DFT results

Within HSE06 ΔSCF on r²SCAN+rVV10 geometries, a surface Ga atom (bonded to H and 3 O; 0.1 Å above the adsorbate-free surface's top heavy atom) beside reacted H2 (split into H (on Ga) and H (on O)) on bare β-Ga2O3(010) (coverage 0.73 per nm²) (remark: its lab check passed, but had no case like this; the surface is metastable, as it has a lower form; other products may be lower) is found to have a core-level Ga 2p3/2 binding-energy shift (relative to the substrate's own line) of -0.85 eV.

A Ga atom (in C12H31GaN3; bonded to 3 N, and to O of the surface) of reacted Ga(NEt2)3 (turned into C12H31GaN3 (with H from the slab, on O)) on SiO2(101) (α-cristobalite, single SiOH: 4.9 nm⁻²) (θ = 0.61 nm⁻²) was studied in r²SCAN ΔSCF on r²SCAN+rVV10 geometries (remark: not checked against measurements; other products may be lower), where its core-level Ga 2p3/2 binding-energy shift (relative to Ga bonded to 3 N in gaseous Ga(NEt2)3) equals 0.51 eV, its initial-state part of the Ga 2p3/2 shift (relative to Ga bonded to 3 N in gaseous Ga(NEt2)3) equals 0.79 eV and its final-state (screening) part of the Ga 2p3/2 shift (relative to Ga bonded to 3 N in gaseous Ga(NEt2)3) equals -0.28 eV.